Cu3Ni4 (R3) (on the lattice of Pt4Cu3) was studied in r²SCAN, where its DOS within ~0.2 eV of EF equals 0.938 states/eV per atom, its spin polarisation near the Fermi level equals -62.21 % and its max. atomic spin moment ms equals 0.725 Bohr magnetons. N2Zr3 (R-3m) was studied in vdW-DF-cx (remark: doubtful: the average over energy may be far from the value at the Fermi level itself, and can even change the other way), where its DOS within ~0.2 eV of EF equals 0.522 states/eV per atom. ordered YCuGe0.5Sn0.5 (P-6m2) (on the lattice of La2Cu2GeSn) was studied in LDA, where its DOS within ~0.2 eV of EF equals 0.477 states/eV per atom. AlCoIrTi (F-43m) (at 4 GPa) was studied in MS-PBEl, where its DOS within ~0.2 eV of EF equals 0.265 states/eV per atom, its average Fermi velocity equals 4.626 10⁵ m/s, its spin polarisation near the Fermi level equals 99.99 % and its max. atomic spin moment ms equals 1.227 Bohr magnetons. Ge3Ir2Pd (P4/mmm) was studied in r²SCAN, where its DOS within ~0.2 eV of EF equals 0.684 states/eV per atom, its direction-averaged ωp equals 4.975 eV, its free-carrier plasma energy in the ab plane equals 4.826 eV, its Drude plasma energy ħω_p along the c axis equals 5.261 eV, its bulk resistivity × MFP, directional mean equals 10.77 10⁻¹⁶ Ω m² and its (ρλ)_ab equals 11.68 10⁻¹⁶ Ω m². Within PBEsol, Au2CaGa2Sc (P-3m1) is found to have a DOS within ~0.2 eV of EF of 0.401 states/eV per atom, a Hill-averaged shear modulus GH of 44.94 GPa, an E_VRH of 113.2 GPa, an elastic tensor component C11 of 197.4 GPa, an elastic tensor component C12 of 77.91 GPa and an elastic tensor component C13 of 34.16 GPa. LaSn2Zn (P4/nmm) (on the lattice of YZnSn2) was studied in r²SCAN, where its DOS within ~0.2 eV of EF equals 0.358 states/eV per atom. Within HSE03, MgTi5 (P-6m2) (at 5 GPa) is found to have a DOS within ~0.2 eV of EF of 0.595 states/eV per atom. CoCrNi2 (P4/mmm) (on the lattice of CrCoPt2) was studied in PBEsol (remark: doubtful), where its DOS within ~0.2 eV of EF equals 1.500 states/eV per atom, its average Fermi velocity equals 1.767 10⁵ m/s, its spin polarisation near the Fermi level equals 93.93 % and its max. atomic spin moment ms equals 2.775 Bohr magnetons. Within HSE06, ScAgCd2 (Fm-3m) (+1.6% biaxial strain in the (111) plane) is found to have a DOS within ~0.2 eV of EF of 0.416 states/eV per atom, an average Fermi velocity of 6.502 10⁵ m/s, a total energy per atom referenced to zero strain of 5.137 meV per atom and an average in-plane normal stress (+ tensile, − compressive) of 2.525 GPa. Within GFN1-xTB (tight binding), CSi7 (Amm2) (-2% biaxial strain in the (010) plane) is found to have a DOS within ~0.2 eV of EF of 0.168 states/eV per atom, a total energy per atom referenced to zero strain of 7.888 meV per atom and an average in-plane normal stress (+ tensile, − compressive) of -3.200 GPa. CrMo3 (Immm) was studied in PBEsol, where its DOS within ~0.2 eV of EF equals 0.687 states/eV per atom, its average Fermi velocity equals 5.951 10⁵ m/s, its Hill-averaged shear modulus GH equals 119.4 GPa, its E_VRH equals 313.0 GPa, its Poisson's ratio (Voigt–Reuss–Hill average) equals 0.310 and its polycrystalline longitudinal elastic wave velocity vl equals 6.651 km/s. Within r²SCAN, Rh2TaV5 (P-4m2) is found to have a DOS within ~0.2 eV of EF of 0.705 states/eV per atom. Within LDA, Ag2MgSi2Sr (P-3m1) is found to have a DOS within ~0.2 eV of EF of 0.408 states/eV per atom. CoIn2Ir3Zr2 (C222) was studied in optB88-vdW+SOC, where its DOS within ~0.2 eV of EF equals 0.342 states/eV per atom. CNi3Pd (Pm-3m) was studied in HSE06, where its DOS within ~0.2 eV of EF equals 0.507 states/eV per atom. LaOY2Zr (P4/mmm) was studied in PBEsol, where its DOS within ~0.2 eV of EF equals 0.989 states/eV per atom, its Hill-averaged shear modulus GH equals 45.20 GPa, its E_VRH equals 113.5 GPa, its elastic tensor component C11 equals 125.5 GPa, its elastic tensor component C12 equals 66.22 GPa and its elastic tensor component C13 equals 47.20 GPa. Within MS-PBEl, ordered Pd2In0.5Ga0.5Al2 (C2/m) (at 3 GPa) is found to have a DOS within ~0.2 eV of EF of 0.247 states/eV per atom. CeGa6Ir2La (Amm2) (-1% biaxial strain in the (001) plane) was studied in PBEsol, where its DOS within ~0.2 eV of EF equals 0.928 states/eV per atom, its total energy per atom referenced to zero strain equals 1.081 meV per atom and its average in-plane normal stress (+ tensile, − compressive) equals -1.046 GPa. Within optPBE-vdW, CaGaSi (Pmmm) (on the lattice of SrGaSi) is found to have a DOS within ~0.2 eV of EF of 0.411 states/eV per atom. Within PBEsol, ZrAl3-type InPd3 (I4/mmm) (-1% biaxial strain in the (100) plane) (remark: doubtful: the average over energy may be far from the value at the Fermi level itself, and can even change the other way) is found to have a DOS within ~0.2 eV of EF of 0.467 states/eV per atom. InTi2Zn (P4/mmm) was studied in PBEsol, where its DOS within ~0.2 eV of EF equals 0.989 states/eV per atom, its average Fermi velocity equals 3.183 10⁵ m/s, its Hill-averaged shear modulus GH equals 53.36 GPa, its E_VRH equals 138.7 GPa, its elastic tensor component C11 equals 161.7 GPa and its elastic tensor component C12 equals 79.32 GPa. Within PBEsol, WP2 (Cmc21) (+2% biaxial strain in the (100) plane, other dimensions held) is found to have a DOS within ~0.2 eV of EF of 0.182 states/eV per atom, a total energy per atom referenced to zero strain of 17.78 meV per atom and an average in-plane normal stress (+ tensile, − compressive) of 9.380 GPa. TiRhPtIn (I-4m2) was studied in PBEsol, where its DOS within ~0.2 eV of EF equals 0.519 states/eV per atom, its average Fermi velocity equals 2.303 10⁵ m/s, its Hill-averaged shear modulus GH equals 73.56 GPa, its E_VRH equals 196.6 GPa, its elastic tensor component C11 equals 244.5 GPa and its elastic tensor component C12 equals 182.0 GPa. Within LDA+SOC, Ta5NbC4 (P4/m) (at 6 GPa) is found to have a DOS within ~0.2 eV of EF of 0.407 states/eV per atom. Within HSE06, MnSnAl (P42/mmc) is found to have a DOS within ~0.2 eV of EF of 0.341 states/eV per atom, a spin polarisation near the Fermi level of 11.85 % and a max. atomic spin moment ms of 3.946 Bohr magnetons. Within r2SCAN+D3(BJ), Nb2MoS5Se (Cm) is found to have a DOS within ~0.2 eV of EF of 0.292 states/eV per atom. Within r²SCAN, AlTiZn (P-6m2) is found to have a DOS within ~0.2 eV of EF of 0.418 states/eV per atom, an average Fermi velocity of 3.779 10⁵ m/s, a direction-averaged ωp of 3.368 eV, a free-carrier plasma energy in the ab plane of 2.094 eV, a Drude plasma energy ħω_p along the c axis of 5.027 eV and a bulk resistivity × MFP, directional mean of 18.65 10⁻¹⁶ Ω m². In2TaTi3 (P4/mmm) was studied in LDA, where its DOS within ~0.2 eV of EF equals 0.748 states/eV per atom. Sc2Te4Zr (Cmmm) was studied in HSE06, where its DOS within ~0.2 eV of EF equals 0.478 states/eV per atom. Within r²SCAN, Au2TaTi3 (Amm2) is found to have a DOS within ~0.2 eV of EF of 0.935 states/eV per atom. Within r²SCAN, MoN2Ti (Pmmn) is found to have a DOS within ~0.2 eV of EF of 0.181 states/eV per atom.